Simulation summary

Crystal	Symmetry	System	Functional	Result
Si₄C	No. 12	at 9 GPa	PBEsol	lattice constant a 11.49 Å; lattice constant b 3.472 Å; lattice constant c 8.555 Å; density 2.768 g/cm³; mean distance to the nearest neighbour 2.024 Å; shortest distance from C to its first shell of neighbours 1.858 Å
NbW₂MoS₈	No. 25	+2% biaxial strain in the (010) plane	PBE+D3(BJ)	lattice constant a 3.255 Å; lattice constant b 11.90 Å; lattice constant c 5.644 Å; density 6.174 g/cm³; mean distance to the nearest neighbour 2.422 Å; shortest distance from S to its first shell of neighbours 2.412 Å
Ta₃WN₄	No. 44	+1% biaxial strain in the (010) plane	r2SCAN	lattice constant a 2.960 Å; lattice constant b 11.46 Å; lattice constant c 5.108 Å; density 15.01 g/cm³; mean distance to the nearest neighbour 2.221 Å; shortest distance from Ta to its first shell of neighbours 2.215 Å
Co2GeSi	P21	-	PBE	lattice constant a 4.528 Å; lattice constant b 4.531 Å; lattice constant c 4.544 Å; density 7.787 g/cm³; mean distance to the nearest neighbour 2.340 Å; β of the conventional cell 90.63 °
TiVSi4	F222	at 1.5 GPa	PBE	lattice constant a 4.677 Å; lattice constant b 8.094 Å; lattice constant c 8.441 Å; density 4.389 g/cm³; mean distance to the nearest neighbour 2.495 Å; shortest distance from Ti to its first shell of neighbours 2.514 Å
GaAlAsSb	No. 6	-	PBEsol	lattice constant a 7.239 Å; lattice constant b 4.182 Å; lattice constant c 7.250 Å; density 4.706 g/cm³; mean distance to the nearest neighbour 2.514 Å; β of the conventional cell 109.4 °
Mo₃WSi₈	No. 71	+1% biaxial strain in the (010) plane	r2SCAN	lattice constant a 4.580 Å; lattice constant b 7.790 Å; lattice constant c 9.161 Å; density 7.076 g/cm³; mean distance to the nearest neighbour 2.580 Å; shortest distance from Si to its first shell of neighbours 2.561 Å
Au5Cu3Sn8	C2/m	-	r2SCAN	lattice constant a 13.01 Å; lattice constant b 4.293 Å; lattice constant c 13.02 Å; density 10.37 g/cm³; mean distance to the nearest neighbour 2.698 Å; β of the conventional cell 110.7 °
Co₂Pt₂PdNi	No. 12	at 1.5 GPa	PBE	lattice constant a 8.262 Å; lattice constant b 3.805 Å; lattice constant c 5.289 Å; density 14.03 g/cm³; mean distance to the nearest neighbour 2.625 Å; shortest distance from Ni to its first shell of neighbours 2.641 Å
InGaSb₂	No. 8	+2.4% biaxial strain in the (100) plane	PBEsol	lattice constant a 22.96 Å; lattice constant b 4.572 Å; lattice constant c 7.935 Å; density 5.451 g/cm³; mean distance to the nearest neighbour 2.715 Å; shortest distance from In to its first shell of neighbours 2.807 Å
TiNbCSi	No. 160	-	PBE	lattice constant a 3.083 Å; lattice constant c 19.95 Å; density 5.489 g/cm³; mean distance to the nearest neighbour 2.290 Å
W₄MoCAs₄	No. 156	-	r2SCAN	lattice constant a 3.230 Å; lattice constant c 16.52 Å; density 12.71 g/cm³; mean distance to the nearest neighbour 2.462 Å; shortest distance from As to its first shell of neighbours 2.528 Å; longest distance from As to its first shell of neighbours 2.560 Å